| compound | space group | system | functional | result |
|---|---|---|---|---|
| rock-salt ScN | Fm-3m | (001) surface, 20.3 Å film | HSE03 | valence band maximum below the vacuum level 4.03 eV |
| IrCoSi2 | P21 | (100) surface, 13.7 Å film | PBEsol | surface energy σ 2.55 J/m2 |